Simulation summary

tantalum vanadium sulfide (TaVS<sub>5</sub>) (Pm)
functional: DFT (PBEsol)
density of states within about 0.2 eV of the Fermi level: 0.493 states/eV per atom

intermetallic TaRuIrCo (Pmmm), [100] axis strained uniaxially by +0.8%
functional: r2SCAN meta-GGA
density of states within about 0.2 eV of the Fermi level: 0.796 states/eV per atom
mean Fermi velocity: 4.050 10⁵ m/s
energy relative to the unstrained cell: 0.628 meV/atom
uniaxial stress, positive in tension: 1.888 GPa

PtAl2 (Fm-3m), on the lattice of PtIn2
functional: r2SCAN meta-GGA
density of states within about 0.2 eV of the Fermi level: 0.447 states/eV per atom
mean Fermi velocity: 9.603 10⁵ m/s

hexagonal tungsten monocarbide (P-6m2)
functional: r2SCAN meta-GGA
density of states within about 0.2 eV of the Fermi level: 0.130 states/eV per atom
Drude plasma energy (mean over directions): 3.063 eV
Drude plasma energy (in the basal plane): 3.067 eV
Drude plasma energy (along c): 3.057 eV
resistivity times mean free path, ρλ (mean over directions): 29.06 10⁻¹⁶ Ω m²
resistivity times mean free path, ρλ (in the basal plane): 27.71 10⁻¹⁶ Ω m²

WTiS<sub>2</sub>Se<sub>2</sub> (P-6m2)
functional: DFT-LDA
density of states within about 0.2 eV of the Fermi level: 0.236 states/eV per atom

ordered W<sub>0.5</sub>Mo<sub>0.5</sub>C (R-3m)
functional: DFT (PBE)
density of states within about 0.2 eV of the Fermi level: 0.569 states/eV per atom
mean Fermi velocity: 6.200 10⁵ m/s

PdNiSi (P-62m), +1% biaxial strain in the (11-20) plane
functional: DFT (PBE)
density of states within about 0.2 eV of the Fermi level: 0.253 states/eV per atom
energy relative to the unstrained cell: 1.856 meV/atom
mean in-plane stress, positive in tension: 2.158 GPa

YCu2In (Fm-3m), on the lattice of ScCu2In
functional: PW91
density of states within about 0.2 eV of the Fermi level: 0.317 states/eV per atom
mean Fermi velocity: 6.931 10⁵ m/s

monoclinic TiO (C2/m), -1% biaxial strain in the (001) plane
functional: DFT (PBE)
remark: doubtful: the average over energy may be far from the value at the Fermi level itself, and can even change the other way
density of states within about 0.2 eV of the Fermi level: 0.340 states/eV per atom

lead iron bismuth oxide (Pb<sub>2</sub>FeBiO<sub>6</sub>) (P4/mmm), in the Pb<sub>2</sub>FeNbO<sub>6</sub> lattice
functional: LAK
density of states within about 0.2 eV of the Fermi level: 0.107 states/eV per atom
spin polarisation near the Fermi level: 64.94 %
largest spin moment on one atom: 3.953 μB

NiMn2Zn (P4/mmm)
functional: DFT (PBEsol)
density of states within about 0.2 eV of the Fermi level: 0.587 states/eV per atom
mean Fermi velocity: 2.925 10⁵ m/s
spin polarisation near the Fermi level: -44.53 %
shear modulus (Hill average): 63.15 GPa
Young's modulus (Hill average): 165.8 GPa
elastic constant C11: 284.4 GPa

ordered TiCl<sub>1.5</sub>I<sub>1.5</sub> (Amm2)
functional: PBE+D3(BJ)
remark: doubtful
density of states within about 0.2 eV of the Fermi level: 0.571 states/eV per atom
spin polarisation near the Fermi level: 49.65 %

niobium titanium vanadium silicide (NbTi<sub>2</sub>VSi<sub>4</sub>) (Pmmm)
functional: DFT (PBE)
density of states within about 0.2 eV of the Fermi level: 0.616 states/eV per atom

CaPt5 (P6/mmm)
functional: DFT (PBEsol)
density of states within about 0.2 eV of the Fermi level: 0.577 states/eV per atom
melting point: 1905 K

Ta<sub>3</sub>BC<sub>2</sub> (I4/mmm), under 16 GPa
functional: PW91
density of states within about 0.2 eV of the Fermi level: 0.312 states/eV per atom

SrZn2Ge2 (I4/mmm), at 1.5 GPa
functional: DFT (PBE)
density of states within about 0.2 eV of the Fermi level: 0.234 states/eV per atom

Na2PbGeO4 (P-3m1), at 4 GPa
functional: DFT-LDA
density of states within about 0.2 eV of the Fermi level: 0.544 states/eV per atom

In<sub>2</sub>TeP (Imma), under 4 GPa
functional: PBE+D3(BJ)
density of states within about 0.2 eV of the Fermi level: 0.188 states/eV per atom

Cu<sub>2</sub>AsF (P-4m2)
functional: PW91
density of states within about 0.2 eV of the Fermi level: 0.237 states/eV per atom
mean Fermi velocity: 6.941 10⁵ m/s

Nb2CN (P4/nmm), -2.4% uniaxial strain along [001]
functional: LAK
density of states within about 0.2 eV of the Fermi level: 0.404 states/eV per atom

L12 Pt<sub>3</sub>Fe (Pm-3m)
functional: DFT-LDA
remark: not the ground state
density of states within about 0.2 eV of the Fermi level: 1.279 states/eV per atom
mean Fermi velocity: 2.889 10⁵ m/s
spin polarisation near the Fermi level: -38.52 %
largest spin moment on one atom: 3.163 μB
measured: ordered moment 3.3 μB (Cu3Au type, for Fe, atomically ordered, neutron diffraction)

V2S5 (P2/m), at 1.5 GPa
functional: DFT-LDA
density of states within about 0.2 eV of the Fermi level: 0.651 states/eV per atom
spin polarisation near the Fermi level: 15.76 %
largest spin moment on one atom: 0.351 μB

lithium bismuth selenide (LiBiSe<sub>3</sub>) (R-3c)
functional: DFT (PBEsol)
density of states within about 0.2 eV of the Fermi level: 0.518 states/eV per atom

LaTiO<sub>2</sub>Se (P4/mmm), in the LaTiO<sub>2</sub>S lattice
functional: r2SCAN meta-GGA
density of states within about 0.2 eV of the Fermi level: 0.353 states/eV per atom

intermetallic AgIn (Fd-3m)
functional: DFT-LDA
density of states within about 0.2 eV of the Fermi level: 0.390 states/eV per atom
mean Fermi velocity: 10.70 10⁵ m/s

CrGeO3 (R-3)
functional: DFT (PBEsol)
remark: doubtful: it relaxed to a cell whose proportions differ from the given one's by over 8%
density of states within about 0.2 eV of the Fermi level: 0.799 states/eV per atom
largest spin moment on one atom: 1.879 μB

HfZr<sub>2</sub>CN<sub>2</sub> (P3m1)
functional: DFT (PBEsol)
density of states within about 0.2 eV of the Fermi level: 0.283 states/eV per atom

cobalt palladium boride (CoPdB) (Ima2), in the CoNiB lattice
functional: DFT (PBEsol)
density of states within about 0.2 eV of the Fermi level: 0.745 states/eV per atom

Hf3Ru3BiAs2 (P3), +3% biaxial strain in the (0001) plane
functional: DFT (PBE)
density of states within about 0.2 eV of the Fermi level: 0.639 states/eV per atom

W4MoN5 (P-6m2), +3% uniaxial strain along [0001], other dimensions held
functional: revPBE
density of states within about 0.2 eV of the Fermi level: 0.589 states/eV per atom

MnP-type nickel monosilicide, under 8 GPa
functional: DFT (PBE)
density of states within about 0.2 eV of the Fermi level: 0.226 states/eV per atom

Cu<sub>2</sub>NBr (P3m1), in the Ni<sub>2</sub>NBr lattice
functional: DFT (PBE)
density of states within about 0.2 eV of the Fermi level: 1.004 states/eV per atom
mean Fermi velocity: 2.195 10⁵ m/s
spin polarisation near the Fermi level: -20.27 %
largest spin moment on one atom: 0.193 μB